Computed values

When a non-defective Si-N bond near the Si3N4-on-Al0.25Ga0.75N interface (polar faces) (1.1 Å into the amorphous Si3N4 from interface 2, the N face, (000-1), of Al0.25Ga0.75N against Si3N4, total charge 0, reaction: Si-N + H2O → Si-OH + H-N) is calculated with r²SCAN+rVV10 (remark: one path at one site in one model; the bonds that change differ from those named; an end point may not be fully relaxed; may include a change elsewhere in the stack; more than one step, with one saddle converged; the path dips below its end; not checked against measurements), the reverse activation energy is 1.97 eV.
We ran HSE06 on a regular germanium-germanium bond near the interface of GeO2 with (001) germanium (structural model 2) (0.0 Å into the Ge from interface 1, total charge 0, reaction: Ge-Ge + HF → Ge-F + H-Ge) (remark: one path at one site in one model; may include a change elsewhere in the stack; the products have a lower arrangement; not checked against measurements) and found that its reverse activation energy is 1.19 eV and its energy of reaction (final minus initial state) is 0.76 eV.
We ran RPBE//r²SCAN+rVV10 on the etch step *GaCl + Cl2(g) → *GaCl-Cl + Cl (on 1 As), where Cl is shared with Ga (Cl2 splitting its Cl-Cl bond; once the site has reacted with 1 Cl2) on adsorbate-free GaAs(110) (lateral cell size: 1.35 nm²) (remark: not checked against measurements; a barrierless path may exist; a higher saddle may lie on the way; a lower path may exist; the molecule first splits at other atoms; the saddle covers only a later part of the step; the saddle covers only part of the step) and found that its reverse activation energy is 0.27 eV.
We ran HISS on a Si dangling bond (backed by three Si, a centre of the Pb family) near the interface of SiO2/Si(110) interface (0.9 Å into the Si from interface 1, total charge 0, reaction: Si• + H2S → Si-SH + H) (remark: one path at one site in one model; the bonds that change differ from those named; the released atom ends up bonded, not free; the products have a lower arrangement; not checked against measurements) and found that its reverse activation energy is 0.72 eV.
When the reaction O-WF5* + H2O → O-WF4(OH)* + HF (co-reactant's ligand exchange; following O-H* + WF6 → O-WF5* + HF; the grafted W is bonded to one O of the surface) on hydroxylated α-Al2O3(0001), with 15.3 bridging OH per nm² (1.37 nm² cell) is calculated with rev-vdW-DF2//r²SCAN+rVV10 (remark: r2SCAN+rVV10 missed its lab check on barriers; other bonds change too), the Ea,rev (from adsorbed products) is 1.02 eV.
When the etch step *TaOF + *F → TaOF2(g) (the Ta is an adatom, and takes F from the terrace) on Ta(110) with 0.8 F per nm² on its terrace (1.23 nm² cell) is calculated with RPBE//r²SCAN+rVV10 (remark: not checked against measurements; a higher saddle may lie on the way; its electronic state is in doubt; the product is barely a minimum), the Ea,rev (from the adsorbed products) is 0.06 eV.
We ran HISS on a near-interface As dangling-bond trap with Al, Ga and In back bonds (one of each) for Al2O3 on As-terminated In0.5Ga0.5As(001) (1.0 Å into the In0.5Ga0.5As from interface 2, the lower As-terminated (001) face of In0.5Ga0.5As against Al2O3, total charge 0, reaction: As-H + NH3 → As-NH2 + H2) (remark: one path at one site in one model; an end point may not be fully relaxed; more than one step, with one saddle converged; the path dips below its end; not checked against measurements) and found that its reverse activation energy is 0.76 eV.
We ran r²SCAN+rVV10 on the reaction InCl3(g) → InCl2* + Cl* (dissociative adsorption; the two halves go to neighbouring atoms of two dimers in one row) at whichever two nearby dimer atoms give the lowest path (bare Ge and bare Ge) on clean germanium (001) surface with a 2×1 reconstruction (2.56 nm² simulation cell) (remark: this method missed its lab check on barriers; a lower path may exist; a state with two lone dangling bonds may have a lower, spin-polarized form; other bonds change too; the saddle may be that of another motion) and found that its reverse activation energy is 0.46 eV.
We ran r2SCAN on a Si dangling bond (backed by three Si, a centre of the Pb family) near the interface of SiO2 on biaxially strained Si0.75Ge0.25(110) (in-plane lattice constant of Si) (0.7 Å into the Si0.75Ge0.25 from interface 2, total charge 0, reaction: Si-H → H in one of that atom's back bonds) (remark: one path at one site in one model; the end is hardly a minimum; the same calculation in HSE06 missed its lab check) and found that its reverse activation energy is 0.00 eV and its energy of reaction (final minus initial state) is 1.92 eV.
When the reaction OH* + EtSH → SEt* + H2O (surface group's replacement) on hydroxylated wurtzite ZnO(0001) surface with a bridging OH density of 5.6 nm⁻² (1.08 nm² simulation cell) is calculated with RPBE//r²SCAN+rVV10 (remark: not checked against measurements; a higher saddle may lie on the way; the polar slab has an unscreened field; the product isn't quite the equation's; the saddle covers only a later part of the step; the saddle covers only part of the step), the activation energy of the reverse reaction starting from the adsorbed products is 0.02 eV.
We ran LC-ωPBE on a near-interface N dangling bond back-bonded to three Ga atoms in HfO2/GaN(0001) (1.2 Å into the GaN from interface 2, the N face, (000-1), of GaN against HfO2, total charge 0, reaction: N• + H2 → N-H + H) (remark: one path at one site in one model; the released atom ends up bonded, not free; the products have a lower arrangement; not checked against measurements) and found that its reverse activation energy is 2.61 eV and its energy of reaction (final minus initial state) is -2.27 eV.
We ran HSE06-D3(BJ)//r²SCAN+rVV10 with a ωB97M-V cluster correction on the etch step (*O)SiF3 + HF(g) + NH3(g) → *OH + NH3(g) + SiF4(g) (HF breaking the last Si-O back bond, with NH3 as the proton's relay; once the site has reacted with 2 HF) on (101) surface of α-cristobalite SiO2 with 4.9 fluorine atoms per square nanometer (lateral cell size: 1.63 nm²) (remark: r2SCAN+rVV10 missed its lab check on barriers; a barrierless path may exist; a higher saddle may lie on the way; the saddle covers only a later part of the step; the saddle covers only part of the step) and found that its reverse barrier height measured from the adsorbed product state is 0.02 eV.
When the etch step *RuO2F + *F → RuO2F2(g) (the Ru is an adatom, and takes F from the terrace) on Ru(10-10) at a terrace loading of 1.1 F/nm² (in-plane supercell area: 0.92 nm2) is calculated with RPBE//r²SCAN+rVV10 (remark: not checked against measurements; a higher saddle may lie on the way; its electronic state is in doubt; r2SCAN+rVV10's magnetism here may be an artefact), the Ea,rev (from the adsorbed products) is 0.15 eV.
We ran RPBE on a Ga dangling bond with two As and one O back-bond near the Al2O3/Ga-terminated GaAs(001) interface (0.8 Å into the GaAs from interface 1, the upper cation-terminated (001) face of GaAs against Al2O3, total charge 0, reaction: among the atoms of Ga-H + HF, a step that breaks Ga-H, Al-O, Al-O, O-Al and F-H and forms Ga-O, O-Al, O-Al, Al-F, Al-F, Al-O, Al-O and H-H) (remark: one path at one site in one model; a more direct path may be much lower; the products have a lower arrangement; not checked against measurements) and found that its reverse activation energy is 1.25 eV.
We ran HSE06-D3(BJ)//r²SCAN+rVV10 on the etch step SF4(g) → F (on 1 Mg) + SF3 (on 2 Mg and 1 O), with the surface's Mg-O parted (SF4 breaking its S-F bond) on adsorbate-free MgO(100) (lateral cell size: 1.41 nm²) (remark: not checked against measurements; a barrierless path may exist; the path starts from an adduct; the saddle covers only a later part of the step; the saddle covers only part of the step) and found that its reverse activation energy is 0.17 eV.
We ran r2SCAN on a Si3≡Si• dangling bond near the HfO2/Si(001) interface (0.7 Å into the Si from interface 2, the lower (001) face of Si against HfO2, total charge 0, reaction: Si-F + H2O → Si-OH + HF) (remark: one path at one site in one model; an end point may not be fully relaxed; more than one step, with one saddle converged; the path dips below its end; not checked against measurements) and found that its reverse activation energy is 0.51 eV.
We ran HSE06 on a Si dangling bond (backed by one Ge, one O and one Si) near the interface of SiO2 on Si0.5Ge0.5(001) strained to Si (0.7 Å into the Si0.5Ge0.5 from interface 2, total charge 0, reaction: Si-H + H′2 → Si-H′ + HH′) (remark: one path at one site in one model; the products have a lower arrangement; this method missed its lab check) and found that its reverse activation energy is 1.47 eV.
When the reaction Ga(C2H5)3(g) + H* → Ga(C2H5)2* + C2H6(g) (exchange with a surface group; the molecule's C atom bonds to the surface group's H atom, and the rest of the molecule stays on the surface) at a surface Al atom on hydrogen-covered AlN(0001) (H adatoms at 0.75 per surface atom, 1.00 nm² cell) is calculated with ωB97M-V//r²SCAN+rVV10 (remark: not checked against measurements; a higher saddle may lie on the way; a lower path may exist; other bonds change too; the saddle covers only a later part of the step; the saddle covers only part of the step), the activation energy of the reverse reaction starting from the adsorbed products is 2.57 eV.
When an O vacancy near the interface of SiO2 on the (0001) and (000-1) faces of 4H-SiC (5.2 Å into the amorphous SiO2 from interface 1, the Si face, (0001), of 4H-SiC against SiO2, total charge 0, reaction: Si-Si + a free H atom → Si• + H-Si, or a bridge of H) is calculated with r2SCAN (remark: one path at one site in one model; more than one step, with one saddle converged; not checked against measurements), the reverse activation energy is 1.96 eV.
We ran rev-vdW-DF2//r²SCAN+rVV10 on the reaction CH3* + H* → CH4(g) (recombinative desorption) at two neighbouring top atoms (C-CH3 and C-H) on otherwise H-covered diamond(111) (0.88 nm² cell) (remark: r2SCAN+rVV10 missed its lab check on barriers; a spin crossing wasn't calculated; a structure isn't fully relaxed) and found that its Ea,rev (from adsorbed products) is 0.52 eV.
We ran r²SCAN+rVV10 on the etch step (*N)2SiF2 + HCl(g) + NH3(g) → (*N)SiClF2 + *NH + NH3(g) (HCl breaking the Si-N back bond, with NH3 as the proton's relay; once the site has reacted with 1 HF; the site also has a dative bond to *NH2) on β-Si3N4(0001) slab capped with 6.0 NH2/nm² and 6.0 NH/nm² (lateral cell size: 1.50 nm²) (remark: this method missed its lab check on barriers; a higher saddle may lie on the way; other bonds change too; the saddle covers only a later part of the step; the saddle covers only part of the step) and found that its activation barrier in the backward direction from an intermediate is 1.93 eV.
We ran HSE06-D3(BJ)//r²SCAN+rVV10 with a ωB97M-V cluster correction on the reaction SiH2Cl2(g) → SiHCl2* + H* (dissociative adsorption; SiHCl2 goes to the Sn atom and H to the Ge atom) at the two atoms of one dimer (bare Ge and bare Sn) on otherwise H-covered Ge(001)-2×1 (2.56 nm² cell) (remark: r2SCAN+rVV10 missed its lab check on barriers; one fragment hasn't reached its own site; the product isn't quite the equation's; the saddle may be that of another motion) and found that its reverse barrier height with respect to an intermediate is 0.95 eV.
We ran RPBE//r²SCAN+rVV10 on the etch step F(g) → F (on the site's own Si), with the surface's Si-Si parted (the first reaction of F• near the Si-Ge dimer bond of (*GeF)(*Si)2SiF) on Si0.5Ge0.5(100) 2×1 with a single F bonded to each dimer atom (site Si initially bonded to F (1.59 Å), Si (2.35 Å), Si (2.36 Å) and Ge (2.47 Å), 1.22 nm² cell) (remark: r2SCAN+rVV10 missed its lab check on barriers; a barrierless path may exist; a lower path may exist; another bond may react more easily; its electronic state is in doubt; one random arrangement of the alloy; semilocal DFT tends to lower or remove radicals' barriers; the etchant has already bound at the start; the saddle covers only part of the step; the saddle may be that of another motion) and found that its energy barrier of the back reaction from an intermediate is 0.68 eV.
When the reaction Hf(NMe2)4 → Hf(NMe2)3* + NMe2* (dissociative adsorption) on bare surface of amorphous HfO2 (computational cell spanning 1.19 nm^2) is calculated with RPBE//r²SCAN+rVV10 (remark: r2SCAN+rVV10 missed its lab check on barriers; a higher saddle may lie on the way; one patch of a glass that a learned potential made; the saddle covers only a later part of the step; the saddle covers only part of the step; the saddle may be that of another motion), the reverse activation energy is 0.04 eV.